gas-phase ligand exchange BCl3 + Al(N(CH3)2)3 → BCl2N(CH3)2 + Al(N(CH3)2)2Cl by ωB97X-D3(BJ) → reaction entropy at 298 K and 1 bar 19.7 J/(mol K), zero-point contribution to the reaction enthalpy 6.0 kJ/mol
gaseous SiCl3I, name: trichloroiodosilane by ωB97M-V//ωB97X-D3(BJ) → vertical ionization energy 10.10 eV, adiabatic ionization energy 9.71 eV
gas-phase dissociative electron attachment e⁻ + TaCl(NMe2) → TaCl⁻ + NMe2 by r2SCAN-D4//ωB97X-D3(BJ) (remark: not checked against measurements; a ground state's spin is unsure) → thermochemical threshold energy at 0 K 3.18 eV
pristine (001) facet of m-HfO2, surface O atom (bonded to H and 2 Hf; donating an H bond to O; level with the adsorbate-free surface's top heavy atom) beside reacted acetylacetone (enol) (split into C5H7O2 (on Hf) and H (on O)), coverage 0.95 × 10¹⁴ cm⁻² by r2SCAN+rVV10 (remark: the surface is metastable, as it has a lower form; other products may be lower) → bond length O-H 0.98 Å, shortest bond length O-Hf 2.07 Å, longest bond length O-Hf 2.21 Å, hydrogen-bond length from H to its acceptor (donated to O) 1.76 Å
SF6 adsorbed on hydroxylated α-Al2O3(0001), with 15.3 bridging OH per nm², coverage 0.73 per nm², intact by HSE06-D3//r2SCAN+rVV10 (remark: not checked against measurements) → adsorption energy (negative if bound) -0.25 eV
niobium(IV) carbide (NbC) (Fm-3m), vacancy-mediated Cu diffusion, substitutional on the C site, paired with V_C by r2SCAN (remark: not checked against measurements) → solute-vacancy binding energy (positive if they attract) -0.05 eV
a-InGaZnO (In:Ga:Zn = 1:3:6), O atom (neighbours Ga at 1.93 Å (which has 4 O), Zn at 1.96 Å (3 O), Zn at 1.97 Å (4 O), In at 2.25 Å (6 O); 2.26 Å from the defect) at an O vacancy (charge 0; the missing O was bonded to 2 In, 1 Ga and 1 Zn; nearest metals Zn at 1.8 Å, In at 1.8 Å, Ga at 2.3 Å, In at 2.6 Å and Zn at 3.3 Å) by r2SCAN with a full core hole (remark: such values missed their lab check; a learned potential made the glass; it may ionize in a larger cell) → shift of the onset of the O K-edge absorption (relative to the same atom without the defect) -0.21 eV, shift of the centroid of the O K-edge absorption (relative to the same atom without the defect) -0.09 eV
amorphous SiO2 film surface with an areal OH density of 4.1/nm², reaction O-H* + SiMe3(OMe) → O-SiMe3* + MeOH (SiMe3(OMe) = methoxytrimethylsilane), 1.45 nm² periodic slab model by r2SCAN+rVV10 (remark: one patch of a glass that a learned potential made; the slab has a lower form) → length of the new Si-O bond in the product 1.68 Å
gas-phase reaction InH2(OEt) → InH2(OH) + C2H4 by ωB97M(2)//PBE0-D3(BJ) (remark: not checked against measurements) → reaction enthalpy at 298 K 53.0 kJ/mol
solid Cu(C10H11O2)2 (C10H11O2 has SMILES CC(C)c1cccc([O-])c(=O)c1), molecular crystal, SG P21/c, 2 f.u./primitive cell by rev-vdW-DF2 → density 1.502 g/cm³, lattice constant along the unique axis 6.819 Å
zinc- and titanium-codoped wurtzite AlN, with 16.7% and 16.7% of cation sites occupied, respectively, (0001) film, equibiaxial strain -2%, one SQS realization (Al32Zn8Ti8N48), single polarization domain by r2SCAN (remark: the same calculation in r2SCAN+rVV10 missed its lab check) → piezoelectric constant d33,f of a clamped film (along its normal) 2.93 pm/V
Rh(CH3)(PF3)2_ads on rhodium (111) by r2SCAN+rVV10//rev-vdW-DF2 (remark: the same calculation in rev-vdW-DF2 missed its lab check; the slab's lower magnetic state isn't used) → formation energy (against Rh(s), CH4(g), HF(g), PH3(g) and H2(g)) -5.23 eV
the gas-phase reaction CH3C(CH3)C(CH3)CH3 → dmbd + H2, dmbd: 2,3-dimethylbutadiene by ωB97M-V//PBE0-D3(BJ) in PySCF (remark: this method missed its lab check on main-group barriers) → activation enthalpy at 298 K (one step) 262.4 kJ/mol
amorphous hydrogenated silicon carbonitride (a-SiCN:H) containing 21 at.% hydrogen (Si46N32C26H28 model), reaction Si-H + HF → Si-F + H2 of one molecule with one Si-H bond, at one 1.49 Å bond picked as typical, with the attacked Si bonded to H at 1.49, N at 1.80, C at 1.88 and C at 1.96 Å, and the leaving H to 1 Si, at the transition state by r2SCAN+rVV10 (remark: the glass is a bond-switching model) → imaginary wavenumber with the rest of the glass held still 624 cm-1, distance from the attacked Si to the leaving H 1.70 Å, distance from the attacked Si to the molecule's F 2.23 Å, distance from the molecule's F to the transferred H 1.25 Å, distance from the leaving H to the transferred H 0.90 Å
amorphous InZnO_x (In/Zn = 1/5), O atom (bonded to 1 In and 3 Zn at 1.92 to 2.25 Å) (the lower in coupling of 2 such), undefected host, quenched structure no. 1 by r2SCAN with semicore states (remark: such values missed their lab check; a learned potential made the glass) → quadrupole coupling C_Q of ¹⁷O -2.62 MHz
a-InGaZnO (In:Ga:Zn = 4:2:3), In atom (with a share of the trapped electrons; neighbours O at 2.10, 2.16, 2.20 and 2.56 Å; nearest metal In at 2.83 Å; 5.02 Å from the defect) at interstitial H (charge -1; as a hydroxyl; nearest metals Ga at 2.4 Å, Zn at 2.6 Å, Zn at 2.8 Å, In at 2.9 Å and Ga at 3.0 Å) by HSE06 on r2SCAN geometries (remark: such values missed their lab check, which had only other elements; a learned potential made the glass; metals trap two of the electrons, and in HSE06 such forms are almost never as stable as charge +1) → quadrupole coupling C_Q of ¹¹⁵In -183 MHz, field-gradient asymmetry η 0.67
amorphous InGaZnO4 (a-InGaZnO4), O atom (bonded to 2 In and 2 Zn; 2.62 Å from the defect) at an O vacancy (charge +2; the missing O was bonded to 1 In, 2 Ga and 1 Zn; nearest metals Ga at 2.2 Å, Ga at 2.2 Å, In at 2.3 Å, Zn at 2.7 Å and In at 3.3 Å) by LAK on r2SCAN geometries (remark: such values missed their lab check; a learned potential made the glass) → quadrupole coupling C_Q of ¹⁷O 1.43 MHz
the gas-phase ion-pair formation e⁻ + i-C3F7CN → (CF3)2CCN⁺ + F⁻ + e⁻, parent molecule: heptafluoroisobutyronitrile by ωB97M-V//ωB97X-D3(BJ) (remark: not checked against measurements) → thermochemical threshold energy at 0 K 11.77 eV
thermal ALD of Ru on Ru(0001) from Ru(dmbd)(CO)3, then H2O, doses: 10 Pa for 2 s then 100 Pa for 10 s, with 5 s purges, dmbd: 2,3-dimethylbutadiene by a mean-field microkinetic model on rev-vdW-DF2 (worse than guessing on published processes) (remark: this model missed its lab check; the model has no sink for the precursor's carbon, so any that stays limits growth; no growth of Ru, with solid C favoured; that may be false, as this functional puts deposition too far uphill) → net Ru growth per cycle (100 °C) 0.00 atoms/nm², net Ru growth per cycle (200 °C) 0.00 atoms/nm²
detachment of the C(CHCH3)CHCHCHCH ring from Ir(cyclo[C(CHCH3)CHCHCHCH])* on Ir(211), with both the ring and Ir remaining adsorbed by harmonic transition-state theory on rev-vdW-DF2 (remark: this method missed its lab check on barriers; the saddle has no imaginary mode on a rigid slab) → log10 of the forward rate constant in s⁻¹ (200 °C) 2.6, log10 of the forward rate constant in s⁻¹ (300 °C) 4.4, log10 of the forward rate constant in s⁻¹ (400 °C) 5.7, log10 of the backward rate constant in s⁻¹ (300 °C, per site at unit coverages) 7.6
adsorbate-free Ge(100) with buckled Ge-Ge dimers in a p(2×2) arrangement, Cl atom (in Cl3Hf; bonded to Hf; Cl-Hf 2.30 Å) of the adsorbed product of the step HfCl4 → HfCl3* + Cl*, coverage 0.78 × 10¹⁴ cm⁻² by r2SCAN on r2SCAN+rVV10 geometries (remark: the product may have lower forms) → Bader charge of Cl (ground state) -0.59 e
gaseous MoCl2(OH), name: dichloro(hydroxo)molybdenum by binary-encounter-Bethe (BEB) theory on Hartree-Fock orbitals with an ωB97M-V threshold (remark: not checked against measurements; Hartree-Fock's electronic state may differ from DFT's) → total electron-impact ionization cross section at 10 eV 0.0628 Å², total electron-impact ionization cross section at 12 eV 0.241 Å², total electron-impact ionization cross section at 15 eV 1.37 Å², total electron-impact ionization cross section at 20 eV 4.21 Å², total electron-impact ionization cross section at 30 eV 8.03 Å², total electron-impact ionization cross section at 50 eV 11.2 Å²
zinc- and zirconium-codoped wurtzite AlN, with 16.7% and 16.7% of cation sites occupied, respectively, (0001) film, equibiaxial strain -1%, one SQS realization (Al32Zn8Zr8N48), single polarization domain by LDA (remark: the same calculation in r2SCAN+rVV10 missed its lab check) → piezoelectric constant d33,f of a clamped film (along its normal) 7.21 pm/V
P63mc 4H-SiC with 0.781% substitution of C by P (3.8×10²⁰ cm⁻³), dopants: neutral and periodic, site: quasi-cubic, neighbors: 4 Si, lattice: undoped r2SCAN, site symmetry: 3m, SOC: off by r2SCAN (remark: not checked against measurements; another form is close in energy, and other methods may prefer it) → Fermi level above the conduction band edge 0.198 eV